monoclinic Na2Tl2Se5S [Cm, #8] | GGA-PBEsol | nearest-neighbor distance averaged over S atoms 2.295 Å | nearest-neighbor distance averaged over Se atoms 2.379 Å
monoclinic AcAg2BSe2S2 [C2, #5] | r²SCAN | nearest-neighbor distance averaged over S atoms 1.918 Å | nearest-neighbor distance averaged over Se atoms 2.094 Å
monoclinic BaAg2SiTeS2Se [Cm, #8] | r²SCAN | nearest-neighbor distance averaged over S atoms 2.118 Å | nearest-neighbor distance averaged over Te atoms 2.519 Å
YCuTeS [Cm] | GGA-PBEsol | nearest-neighbor distance averaged over S atoms 2.307 Å | nearest-neighbor distance averaged over Te atoms 2.567 Å
monoclinic LuNbS4 [C2/c, #15] | r²SCAN | nearest-neighbor distance averaged over S atoms 2.401 Å
monoclinic YHSSe [P2_1/m, #11] | r²SCAN | nearest-neighbor distance averaged over S atoms 1.342 Å
triclinic ordered SrSe1.5S1.5 [P1, #1] | r²SCAN | nearest-neighbor distance averaged over S atoms 2.229 Å
monoclinic BaSrTiS4 [P2_1/m, #11] | HSE06 | nearest-neighbor distance averaged over S atoms 2.240 Å
monoclinic BeMg3S4 [Cm, #8] | r²SCAN | nearest-neighbor distance averaged over S atoms 2.228 Å
orthorhombic NaLi2Se2S7 [Imm2, #44] | r²SCAN | nearest-neighbor distance averaged over S atoms 2.076 Å
monoclinic Ag2GaBSe2S2 [C2, #5] | r²SCAN | nearest-neighbor distance averaged over S atoms 1.922 Å | nearest-neighbor distance averaged over Se atoms 2.094 Å
monoclinic ordered Sb2Te0.75S2.25 [Pm, #6] | r2SCAN+D3(BJ) | nearest-neighbor distance averaged over S atoms 2.508 Å | nearest-neighbor distance averaged over Te atoms 2.873 Å